* amorphous In-Ga-Zn-O (In:Ga:Zn = 3:1:2), O atom (bonded to 3 In and 1 Zn; 3.06 Å from the defect) at an O vacancy (charge +2; the missing O was bonded to 3 In and 1 Ga; nearest metals Ga at 2.2 Å, In at 2.3 Å, In at 2.4 Å, In at 2.5 Å and Zn at 3.2 Å): LAK on r²SCAN geometries (remark: such values missed their lab check; a learned potential made the glass) ¹⁷O quadrupole coupling constant (C_Q) 3.24 MHz
* the gas-phase reaction GaMe2(OSiMe3) → GaMe2 + OSiMe3: a collision-limit estimate on ωB97M(2)//PBE0-D3(BJ) (remark: not checked against measurements) upper-limit estimate of log10(k$_∞$ / s⁻¹) at T = 200 °C -34.2, upper-limit estimate of log10(k$_∞$ / s⁻¹) at T = 300 °C -24.9, upper-limit estimate of log10(k$_∞$ / s⁻¹) at T = 400 °C -18.4
* amorphous In-Ga-Zn oxide (In:Ga:Zn = 1:1:2), Zn atom (neighbours O at 1.90, 1.99, 2.02 and 2.31 Å; nearest metal Zn at 2.87 Å; 2.35 Å from the defect) at interstitial H (charge 0; as H on metal; nearest metals Zn at 1.7 Å, In at 2.2 Å, Zn at 2.4 Å, Zn at 2.6 Å and Zn at 3.2 Å): HSE06 on r²SCAN geometries (remark: a learned potential made the glass; the structure isn't a minimum in HSE06; the isotropic part lacks core polarization; this form is never the stable one in HSE06) contact hyperfine coupling to the Zn-67 nucleus -9.5 MHz, smallest-magnitude ⁶⁷Zn A-tensor principal component -8.2 MHz, principal value of A(⁶⁷Zn) with the second-largest magnitude -9.7 MHz, ⁶⁷Zn HFC tensor principal value of greatest magnitude -10.5 MHz
* Ir(111) (clean surface), reaction BuSH → SBu* + H* (by S-H scission; BuSH = butanethiol), 10 Pa gas pressure, 1.02 nm² cell: transition-state theory on optB88-vdW//r²SCAN+rVV10 (remark: r2SCAN+rVV10 missed its lab check on sticking probabilities) Arrhenius activation energy of the surface reaction starting from the adsorbed state at 250 °C 0.16 eV, log10[k(250 °C)/s⁻¹] for the adsorbed precursor state reacting 11.4, base-10 logarithm of the reverse rate coefficient in s⁻¹ at 250 °C 4.4, log10 γ (γ = reaction probability per collision) at 250 °C 0.0
* amorphous In-Ga-Zn-O (In:Ga:Zn = 3:2:1), O atom (bonded to 3 In; 2.71 Å from the defect) at interstitial H (charge +1; as a hydroxyl; nearest metals Zn at 2.4 Å, Ga at 2.5 Å, In at 2.6 Å, In at 2.9 Å and Ga at 3.0 Å): r2SCAN (remark: not checked against measurements; a learned potential made the glass; without the cell's charged background, about 0.2 eV higher per unit of positive charge; with the core hole its sign may differ) O 1s binding energy shift in the initial-state approximation, relative to the O mean in the pristine film -0.28 eV, defect-induced initial-state shift in the O 1s binding energy of the same atom 0.04 eV
* In$_2$O$_3$ (bixbyite), (111) surface, no adsorbates, reaction InCl3(PMe3)* + PMe3(g) → InCl3(PMe3)2* at a top In atom (originally bonded to 5 O), A = 1.78 nm² per surface cell: HSE06-D3(BJ)//r²SCAN+rVV10 (remark: not checked against measurements; a state may be metastable) ligand uptake energy (negative = exothermic) -1.18 eV
* initially bare α-Al$_2$O$_3$(0001) slab carrying 10.2 adsorbed HBr per nm², A = 1.37 nm² per surface cell: r²SCAN+rVV10 (remark: a rebuilt layer, which a real surface needn't reach; from a provisional projection) mean ICOHP per H–O bond, added H with 1 O neighbours -8.42 eV, avg. H-O bond order from ICOBI, added H on 1 O 0.68
* gaseous SnF2Br2, name: dibromodifluorotin: binary-encounter-Bethe (BEB) theory on Hartree-Fock orbitals with an ωB97M-V threshold (remark: not checked against measurements) total electron ionization cross section at 100 eV 11.2 Å², total electron ionization cross section at 200 eV 9.03 Å², total electron ionization cross section at 500 eV 5.40 Å², total electron ionization cross section at 1000 eV 3.30 Å²
* amorphous In-Ga mixed oxide with a molar In-to-Ga ratio of 1:5, Ga atom (bonded to 4 O at 1.83 to 1.88 Å) (the higher in coupling of 2 such), defect-free, melt-quenched sample 1: HSE06 on r²SCAN geometries (remark: such values missed their lab check; a learned potential made the glass) ⁷¹Ga quadrupole coupling C_Q (eQV_zz/h) 23.2 MHz
* TaAs (I4$_1$md, tetragonal), free-standing (112) nanofilm (thickness 0.67 nm), 6 atomic planes, top and bottom surfaces differ, upper one terminated by Ta: PBEsol on rescaled r²SCAN geometries (remark: this method missed its lab check on elements' work functions) work function Φ averaged over both faces 4.34 eV
* zinc-blende GaAs (F-43m), Pt on Ga's site, charge -1, no free-carrier scattering, 1e20 defects/cm³: HSE06 (partly with r²SCAN force constants) + T-matrix and Boltzmann transport (remark: the same calculation in r2SCAN missed its lab check on dopants that give free carriers; the defect's scattering is probably a little low; rough, as its electronic state depends on the k-points; the force constants are rough) lattice contribution to thermal conductivity at 300 K including boundary scattering with L$_b$ = 20 nm 5.26 W/mK, lattice contribution to thermal conductivity at 300 K including boundary scattering with L$_b$ = 100 nm 9.22 W/mK, lattice contribution to thermal conductivity at 300 K including boundary scattering with L$_b$ = 1000 nm 13.6 W/mK
* dissociation of adsorbed AlF$_2$ into adsorbed AlF and F on W(110): r²SCAN+rVV10//rev-vdW-DF2 (remark: this method puts whole depositions too far uphill) reaction energy with each species adsorbed separately 0.22 eV
* amorphous Ga-Zn mixed oxide with a molar Ga-to-Zn ratio of 1:5, metal with a share of the trapped electrons at interstitial H (charge -1; with two electrons trapped on metals): r²SCAN ΔSCF (remark: not checked against measurements; a learned potential made the glass; some sites may ionize in a larger cell; most sites include a lasting rearrangement of the glass; most sites are probably less stable than at charge +1) dispersion (1 s.d.) of zinc 2p core-level shifts among the 12 such sites occupied by zinc 0.31 eV
* NH$_2$/H-terminated GaN(10-10) (one NH$_2$ per surface Ga, one H per surface N), etch step *Ga + *NH2 + HF(g) → *Ga-F + NH3(g) (HF turning NH2 into NH3), 0.99 nm² slab model: HSE06-D3(BJ)//r²SCAN+rVV10 (remark: not checked against measurements; a barrierless path may exist; a higher saddle may lie on the way; the saddle covers only a later part of the step; the saddle covers only part of the step) backward barrier from the surface-bound products 0.76 eV
* an interstitial O2 molecule in amorphous In-Ga-Zn oxide (In:Ga:Zn = 1:3:6), mean over sites beside voids, Fermi level at the conduction band minimum, against O2 gas: DD-PBE0 (remark: a learned potential made the glass; not checked against measurements, and a related check on crystals missed; without dispersion) formation energy at charge 0 0.81 eV, formation energy at charge -1 -0.39 eV, formation energy at charge -2 -1.55 eV
* free-standing 1T-ZrSe$_2$ monolayer with As at the Se site: dielectric-dependent range-separated hybrid r²SCAN (remark: depends on the cell's size; such values missed their lab check) (+2/+1) double donor level above the valence band 0.14 eV, (+2/+1) double donor level below the conduction band 1.68 eV, (+2/+1) transition level referenced to vacuum -6.35 eV
* strontium–technetium neutral-atom pair in isolation, lowest-energy state found, ratio of the interatomic potential to the unscreened nuclear repulsion: scalar-relativistic r²SCAN (remark: not checked against measurements) interatomic screening function at 0.7 Å separation 0.0239, interatomic screening function at 0.8 Å separation 0.0169, interatomic screening function at 0.9 Å separation 0.0118
* SiICH$_2$CHCH$_2$* → CH$_2$CHCH$_2$* + SiI* on Si-terminated PtSi(011) (lattice parameters b < a < c): r²SCAN+rVV10//rev-vdW-DF2 (remark: not checked against measurements) reaction energy with each species adsorbed separately 0.25 eV
* regular O atom near the interface of amorphous Al2O3 on ZnO(11-20), 3.1 Å into the amorphous Al2O3 from interface 1, total charge +1, reaction: O-H → H on another O, sought towards the channel's middle: HSE06 (remark: one path at one site in one model; not checked against measurements) energy barrier from the initial state to the transition state 1.15 eV, back-reaction barrier, E$_b$,rev 0.76 eV, reaction energy ΔE$_r$ (E$_{FS}$ − E$_{IS}$) 0.38 eV
* NiAl (Pm-3m), free-standing 3.04 nm thick (110) film, 15 atomic layers, with 8.6 O atoms/nm² adsorbed in an ordered layer on the top face: RPBE on rescaled r²SCAN geometries (remark: not checked against measurements) adsorption energy per O atom relative to ½ O$_2$ (negative = bound, no ZPE) -3.14 eV
* dissociation of adsorbed CCHCHCHC into adsorbed CCHCHCC and H on Cu(111): harmonic transition-state theory on optB88-vdW//rev-vdW-DF2 (remark: the same calculation in rev-vdW-DF2 missed its lab check on barriers; a much lower path may exist) log10(k$_1$/s⁻¹), forward step, T = 200 °C -4.3, log10(k$_1$/s⁻¹), forward step, T = 300 °C -1.1, log10(k$_1$/s⁻¹), forward step, T = 400 °C 1.1, log10 k$_b$ (s⁻¹ per site, unit coverages) at 300 °C 3.0
* reaction Al(C2H5)* + H* → Al* + C2H6* on Al-terminated θ-CuAl2(001): rev-vdW-DF2 (remark: this method puts whole depositions too far uphill) reaction energy with each species adsorbed separately -0.46 eV
* the aqueous equilibrium C10H16N2O8 ⇌ C10H15N2O8⁻ + H⁺, ligand, in any protonation state: ethylenediaminetetraacetate: ωB97M-V/SMD//B3LYP-D4 with no outer waters and a literature proton hydration energy (remark: this method missed its lab check; the method's mean absolute error on like measurements is 3.0 log units) dissociation constant (pKa, 25 °C) 1.6, standard-state reaction Gibbs free energy (25 °C) 9.2 kJ/mol
* the reaction Ni(iPr-dad)* → Ni(CH3CH(CH3)NCHCHNC(CH3)CH3)* + H* on Ni(111), iPr-dad: 1,4-diisopropyl-1,4-diazabutadiene: RPBE//rev-vdW-DF2 activation barrier relative to the adsorbed reactant 0.83 eV